{"formula": "intermediate in the aqueous cleavage of the Si-C bond of Si(OH)3-CH2Si(OH)3 (a cluster model of SiC or SiCO) by HF2⁻", "case": "3 further explicit waters, etchant at 1 mol/L, associative path; at this point: adduct", "xc": "B3LYP-D4/C-PCM", "Si–C(leaving group) distance [Å]": 1.876, "internuclear separation R(Si–F) of the new bond [Å]": 1.790, "angle subtended at the central atom by the added group and the leaving group [degrees]": 92}
{"formula": "(001)-oriented monoclinic HfO₂ after surface hydroxylation (7.6 × 10¹⁴ OH/cm² in bridging sites)", "case": "surface O atom (bonded to 2 Hf, and to Hf of the adsorbate; 0.2 Å below the adsorbate-free surface's top heavy atom) beside the adsorbed product of the step O-H* + (O)2Hf(NMe2)2* → (O)3Hf(NMe2)* + HNMe2 (earlier: Hf(NMe2)4 binds at O-H and loses NMe2 as HNMe2, then the grafted group loses NMe2 as HNMe2 to another O-H), areal coverage of 0.95 per square nanometer", "xc": "HSE06 ΔSCF on r2SCAN+rVV10 geometries", "remark": "its lab check passed, but had no case like this; the product may have lower forms", "BE(O 1s) relative to E_vac of the surface prior to adsorption (single-line experimental calibration) [eV]": 535.51, "O 1s relative binding energy (substrate line set to zero) [eV]": 0.20}
{"formula": "H₂* dissociation to 2 H* on Ir(211) pre-covered with 9.1 O atoms/nm²", "case": "lateral cell area: 1.09 nm²", "xc": "optB88-vdW//rev-vdW-DF2", "remark": "not checked against measurements; a pose with a barely broken bond is lower; an adsorbed state may be short-lived; the layer rearranges into a lower form than its reference; the layer has a lower arrangement that the search missed; the search may have missed a lower arrangement of the layer", "ΔrE for separately adsorbed species [eV]": -0.58}
{"formula": "WSi₂(112) surface reaction WOF* → WF* + O* (tetragonal structure, Si-terminated slab, 9.6 at./nm² of preadsorbed O)", "case": "lateral cell area: 1.24 nm²", "xc": "harmonic transition-state theory on optB88-vdW//rev-vdW-DF2", "remark": "the same calculation in rev-vdW-DF2 missed its lab check on clean surfaces' barriers; the surface itself rearranges; the layer rearranges into a lower form than its reference; an adsorbed state may be short-lived; the layer has a lower arrangement that the search missed; the barrier may be too high, as the path starts above the reactants' lowest state; the saddle has no imaginary mode on a rigid slab; the layer rearranges into a higher form than its reference, and a lower one may exist; the search may have missed a lower arrangement of the layer; may include a further rebuilding of the surface; the barrier may be too low, as DFT didn't follow the whole path", "log10 kb (s⁻¹ per site, unit coverages) at 300 °C": -6.1}
{"formula": "CH₃OH* → CH₃O* + H* step on the (211) facet of Rh precovered with 1.7 hfac per nm²", "case": "1.78 nm² cell, hfac: hexafluoroacetylacetonate", "xc": "harmonic transition-state theory on rev-vdW-DF2", "remark": "this method missed its lab check on clean surfaces' barriers; the layer has a lower arrangement that the search missed; the search may have missed a lower arrangement of the layer; any barrier to entering the layer is left out", "log10 of the unblocked reaction probability per gas-surface encounter at 300 °C (no blocking by the layer)": -0.8}
{"formula": "low-cristobalite SiO₂ (101) facet terminated by single silanols at 4.9/nm²", "case": "surface O atom (bonded to 2 Si, and to Mg of the adsorbate; 1.7 Å below the adsorbate-free surface's top heavy atom) beside the adsorbed product of the step O-Mg(C5H5)* + O3 → O-Mg(C5H5O3)* (earlier: MgCp2 binds at O-H and loses Cp as CpH), areal coverage of 0.61 per square nanometer", "xc": "r2SCAN ΔSCF on r2SCAN+rVV10 geometries", "remark": "its lab check passed, but had no case like this; the product may have lower forms", "BE(O 1s) relative to E_vac of the surface prior to adsorption (single-line experimental calibration) [eV]": 538.58, "O 1s relative binding energy (substrate line set to zero) [eV]": 0.60, "O 1s core-level shift excluding final-state screening, relative to the same line of the substrate [eV]": 0.77, "final-state contribution to the O 1s core-level shift relative to the substrate peak [eV]": -0.17}
{"formula": "4H-SiC(0001) (top Si atoms each bonded to one H) after replacing 6.1 H/nm² with Cl", "case": "A = 0.98 nm² per surface cell", "xc": "HSE06//r2SCAN+rVV10", "remark": "on the hexagonally stacked one of this polytype's two terraces; r2SCAN+rVV10 missed its lab check on level shifts", "valence-band maximum (VBM) of the upper half-slab on the absolute vacuum scale [eV]": -7.46, "lowest empty level of the top half of the slab, measured from vacuum [eV]": -3.83}
{"formula": "a-In–Ga–Zn–O with cation ratio In:Ga:Zn = 1:4:1", "case": "O atom (neighbours Ga at 1.91 Å (which has 6 O), Zn at 1.99 Å (5 O), In at 2.10 Å (6 O)), defect-free, melt-quenched sample 4, broadened by 1 eV, energy scale aligned to the experimental peak of ZnO", "xc": "LAK with a full core hole on r2SCAN geometries", "remark": "such values missed their lab check; a learned potential made the glass", "O K-edge absorption onset at a cross section of 0.25 Mb [eV]": 531.70, "spectral centroid Ec of the oxygen K-edge absorption in the range 528 to 548 eV [eV]": 538.56, "position of the 1st of 2 absorption peaks at the O K edge [eV]": 534.0, "energy of the 2nd of 2 maxima in the oxygen K-edge X-ray absorption spectrum [eV]": 537.6}
{"formula": "wurtzite AlN", "sg": "P63mc", "case": "Hf on Al's site next to Hf on Al's site, charge 0, spin 1, about Cs symmetry, nucleus: Hf with 5 N at 2.05 to 2.90 Å, part of the defect and with the most spin, mean of 2 alike", "xc": "hybrid DFT (HSE06)", "remark": "the ground state is unsure", "spin density integrated over the atom's Voronoi cell [electrons]": 0.552, "s-projected spin magnetization within the atom's PAW sphere [electrons]": 0.005, "p-orbital spin population in the atom's PAW sphere [electrons]": 0.018, "Nd↑ − Nd↓ in the atom's PAW sphere [electrons]": 0.344}
{"formula": "hydroxylated hexagonal La2O3(0001), with 10.0 OH per nm²", "case": "O atom (in AlClHO; bonded to H and Al; accepting an H bond from O) of the adsorbed product of the step O-AlCl2* + H2O → O-AlCl(OH)* + HCl (earlier: AlCl3 monomer binds at O-H and loses Cl as HCl), coverage 0.83 per nm²", "xc": "r2SCAN ΔSCF on r2SCAN+rVV10 geometries", "remark": "not checked against measurements; one of several forms of this termination; the surface is metastable, as it has a lower form; the product may have lower forms; a little less sure, as it converged slowly", "O 1s BE shift from O with 2 bonded H neighbors in H₂O vapor [eV]": -4.27, "final-state contribution to the O 1s core-level shift relative to O bonded to 2 H in gas-phase H₂O [eV]": -2.33}
{"formula": "reaction N2* → 2 N* on Mo/Si-terminated tetragonal MoSi2(110)", "xc": "harmonic transition-state theory on optB88-vdW//rev-vdW-DF2", "remark": "the same calculation in rev-vdW-DF2 missed its lab check on barriers", "200 °C forward rate constant, log10(k/s⁻¹)": 0.0, "300 °C forward rate constant, log10(k/s⁻¹)": 2.0, "400 °C forward rate constant, log10(k/s⁻¹)": 3.4, "log10 kb (s⁻¹ per site, unit coverages) at 300 °C": -12.6, "log10 of the reactive sticking coefficient at 300 °C": -5.0}
{"formula": "orthorhombic nickel monosilicide", "sg": "Pnma", "case": "S randomly substituted for Si, 3.1 defects per 100 lattice sites, i.e. 6% of the Si sublattice", "xc": "DFT-PBEsol", "typical spacing from one sulfur atom to the closest other sulfur atom [Å]": 4.59, "typical distance d(S–Si) to the closest Si atom [Å]": 2.73, "typical distance d(S–Ni) to the closest Ni atom [Å]": 2.20, "typical spacing from one silicon atom to the closest other silicon atom [Å]": 2.64, "typical distance d(Si–Ni) to the closest Ni atom [Å]": 2.27, "typical spacing from one nickel atom to the closest other nickel atom [Å]": 2.64}
{"formula": "polar orthorhombic (Pca21) HfO₂ with Ca on 3.12% of the cation sites and Ta on 6.25% of the cation sites", "case": "fully relaxed, one Hf₂₉Ta₂CaO₆₄ SQS, uniform switching through the tetragonal P4_2/nmc structure", "xc": "DFT-PBEsol", "remark": "the same calculation in r2SCAN+rVV10 missed its lab check; real films switch at far lower fields", "forward-switching intrinsic Ec, from the steepest gradient of the energy–polarization path [MV/cm]": 17.1, "intrinsic coercive field for backward switching, from the steepest slope of the energy path [MV/cm]": 17.3}
{"formula": "the reaction Hf(NH2)CpCl3* → HfCpCl3* + NH2* on Hf/N-terminated HfN(100)", "xc": "r2SCAN+rVV10//rev-vdW-DF2", "remark": "the same calculation in rev-vdW-DF2 missed its lab check", "intrinsic activation energy of the surface step, from the adsorbed reactant [eV]": 1.02}
{"formula": "gas-phase dissociation LaCl2(NEt2) → LaCl2 + NEt2", "xc": "CCSD(T)//ωB97X-D3(BJ)", "remark": "not checked against measurements", "D_0 [eV]": 3.84}
{"formula": "protolytic elimination of CH₄ from Al(CH₃)₃ + PH₃ to form Al(CH₃)₂(PH₂) in the gas phase", "xc": "ωB97X-D3(BJ)", "ΔS of reaction at 1 bar and 298 K [J/(mol K)]": 0.6, "zero-point energy correction to the reaction enthalpy [kJ mol⁻¹]": 7.7}
{"formula": "the gas-phase protolysis TiH(CH3)Cl2 + H2 → TiH2(CH3)Cl + HCl", "xc": "collision-limit rate theory on ωB97M-V//ωB97X-D3(BJ)", "remark": "this method missed its lab check on rates; no saddle was found, and the real rate may be far lower", "upper bound on log10(reaction probability per collision) at 100 °C (high-pressure limit)": -25.4, "upper bound on log10(reaction probability per collision) at 200 °C (high-pressure limit)": -19.9, "upper bound on log10(reaction probability per collision) at 300 °C (high-pressure limit)": -16.3, "upper bound on log10(reaction probability per collision) at 400 °C (high-pressure limit)": -13.8}
{"formula": "Y-substituted Pbca HfO₂ (antipolar orthorhombic), Y/(all cations) = 6.25%, compensating O vacancy site fraction = 1.56%", "case": "lattice-matched to the polar phase's (111) plane under +1% biaxial strain, own minimum-energy orientation, cation disorder from a single Hf₃₀Y₂O₆₃ SQS", "xc": "r2SCAN+rVV10", "remark": "not checked against measurements", "energy difference from the polar Pca2_1 film, E − E_film(Pca2_1) [meV per formula unit]": -12.7}
{"formula": "gas-phase dissociative ionization e⁻ + PdCp(OH) → PdCp⁺ + OH + 2 e⁻", "xc": "CCSD(T)//ωB97X-D3(BJ)", "remark": "not checked against measurements; a ground state's spin is unsure", "0 K thermochemical limit for the reaction [eV]": 9.72}
{"formula": "dissociation of adsorbed CO into C* and O* on Si-terminated TaSi₂(101̄2) precovered with 15.7 Si atoms nm⁻²", "case": "lateral cell area: 1.53 nm²", "xc": "harmonic transition-state theory on optB88-vdW//rev-vdW-DF2", "remark": "the same calculation in rev-vdW-DF2 missed its lab check on clean surfaces' barriers; the layer has a lower arrangement that the search missed; the saddle has no imaginary mode on a rigid slab; the surface itself rearranges; the layer is metastable", "log10 of the reactive sticking coefficient at 300 °C": -1.1}
{"formula": "cubic diamond (carbon)", "case": "defect pair of Al on a lattice site and Be on a lattice site, charge -1, atom: C with 3 C at 1.51 to 1.52 Å and 1 Al at 1.86 Å, 1.9 Å from the defect", "xc": "PBEsol ΔSCF on r2SCAN geometries", "remark": "such values missed their lab check; one k-point can split like atoms by about 0.3 eV", "C 1s core-level shift (CLS) referenced to the ideal bulk crystal [eV]": -3.03}
{"formula": "fluorinated monoclinic ZrO2(-111), with 18.0 F per nm²", "case": "reaction Zr(CH3)3* + F* → Zr vacancy + ZrF(CH3)3(g) at a top Zr atom (originally bonded to 6 F; already out on the surface, 6.4 Å from its lattice site), in a rebuilt form of the surface, 1.33 nm² cell", "xc": "ωB97M-V//r2SCAN+rVV10", "remark": "not checked against measurements; the last uptake includes an O atom's return to its site; the surface has many rebuilt forms, and lower ones may exist; the surface is metastable, as it has a lower form", "energy required for desorption of the etch product [eV]": 2.36}
{"formula": "amorphous In-Ga-Zn oxide (In:Ga:Zn = 1:3:6)", "case": "Ga atom (bonded to 4 O; 3.78 Å from the defect) at an O vacancy with one H 2.9 Å away (charge -1; as H on metal; the missing O was bonded to 1 Ga and 2 Zn; the metals nearest to the vacant site are Ga at 1.5 Å, Zn at 1.7 Å, Zn at 1.8 Å, Zn at 2.7 Å and Ga at 3.3 Å)", "xc": "DFT (r2SCAN)", "remark": "not checked against measurements; a learned potential made the glass; metals trap two of the electrons, and in HSE06 such forms are almost never as stable as charge +1; without the cell's charged background, about 0.2 eV higher per unit of positive charge; with the core hole its sign may differ", "Ga 1s binding energy shift in the initial-state approximation, relative to the Ga mean in the pristine film [eV]": -0.46, "Ga 1s BE shift (initial state only, same atom, defective minus pristine) [eV]": 0.00}
{"formula": "C on Si's site with added F near the interface of SiO2 on the polar faces of 4H-SiC", "case": "3.2 Å into the 4H-SiC from interface 1, the Si face, (0001), of 4H-SiC against SiO2", "xc": "hybrid DFT (HSE06)", "remark": "one site in one model; its depth differs with its charge; not checked against measurements", "dissociation energy for release of a free F atom, defect charge q = +1 in both initial and final states [eV]": 2.83, "dissociation energy for release of a free F atom, defect charge q = 0 in both initial and final states [eV]": 0.71, "dissociation energy for release of a free F atom, defect charge q = -1 in both initial and final states [eV]": 1.47, "F binding energy Eb (free-atom reference, positive if bound, EF at 4H-SiC midgap) [eV]": 0.92, "BE w.r.t. free F atom (positive = bound, EF at 4H-SiC CB edge) [eV]": 1.21}
{"formula": "pristine Ni(111)", "case": "ordered monolayer of the alkyne C12H5F17 (R-C≡CH → RCC* + ½ H2, R = 1H,1H,2H,2H-perfluorodecyl), grafting density 2.4 molecules/nm², 1 per simulation cell", "xc": "optB88-vdW on rev-vdW-DF2 geometries", "remark": "not checked against measurements; noisy by about 0.05 eV", "work function of the unfunctionalized surface [eV]": 5.39}
{"formula": "cubic wolfram", "sg": "Im3̄m", "case": "As randomly substituted for W, concentration of 3.0 per 100 host sites", "xc": "DFT-PBEsol", "density of states at the Fermi level [states/(eV atom)]": 0.45}
{"formula": "vanadium on Mo's site in free-standing monolayer MoSi2N4", "xc": "rev-vdW-DF2", "thermodynamically stable charge state with the Fermi level at mid-gap [e]": -1}
{"formula": "acid ionization of [Ru(C₂H₃N₃)₂(H₂O)₄]³⁺ in water to H⁺ and the conjugate base [Ru(C₂H₃N₃)₂(OH)(H₂O)₃]²⁺", "case": "ligand, in any protonation state: 1,2,4-triazole", "xc": "r2SCAN-D4/SMD//B3LYP-D4 with 12 explicit outer waters", "remark": "the same calculation in ωB97M-V/SMD missed its lab check; the method's mean absolute error on like measurements is 2.6 log units", "acid dissociation exponent at 25 °C": -2.9}
{"formula": "Ga(OH)₂(H₂O)-OGa(OH)₂(H₂O) + 2 HF reaction (aqueous, Ga-O cleavage, Ga₂O₃ cluster model)", "case": "with 3 extra waters treated explicitly, 1 mol L⁻¹ preassembled etchant, metal first coordinates the incoming group", "xc": "ωB97M-V/SMD//B3LYP-D4", "remark": "this method missed its lab check; includes the metal's uptake of water; the metal may hold too few waters; forms with a further bridge, which can be much lower, were left out", "free energy of the product complex with respect to the isolated reactants at 25 °C [kJ mol⁻¹]": -50.2}
{"formula": "tetragonal rutile tin(IV) oxide", "case": "defect pair of N incorporated on the O sublattice and N incorporated on the O sublattice, spin-1 center in the +2 charge state, symmetry close to C1", "xc": "r2SCAN on HSE06 geometries", "remark": "such values missed their lab check; not corrected for spin contamination", "spin-spin dipolar zero-field splitting parameter D [MHz]": 17519, "unsigned ZFS E value (electron spin dipolar term only) [MHz]": 286}
{"formula": "near-interfacial O_i defect in an a-HfO₂/a-In₂O₃ stack", "case": "site 1.4 Å deep on the a-In₂O₃ side of interface 1, coordination 2 In + 1 O for q = +2, 4 In for q = -2, EF at the a-In₂O₃ VBM, chemical potential from molecular O₂", "xc": "hybrid DFT (HSE06)", "remark": "one site in one model; includes a wider rearrangement of the stack; the defect moves or rebonds away from this site; not converged with the cell's size; its depth differs with its charge; not checked against measurements", "E_f (q = +2) [eV]": -1.84}
{"formula": "a-In–Ga–Zn–O with cation ratio In:Ga:Zn = 5:1:6", "case": "O atom (bonded to 4 Zn; 2.83 Å from the defect) at interstitial H (charge -1; as a hydroxyl; nearest metals Zn at 2.3 Å, Zn at 2.4 Å, Zn at 2.5 Å, In at 2.5 Å and Zn at 2.8 Å)", "xc": "DFT (r2SCAN)", "remark": "such values missed their lab check; a learned potential made the glass; it may ionize in a larger cell; metals trap two of the electrons, and in HSE06 such forms are almost never as stable as charge +1; the sign means little, as η is near 1", "C_Q(¹⁷O) [MHz]": -1.92, "asymmetry parameter of the nuclear quadrupole interaction": 0.92}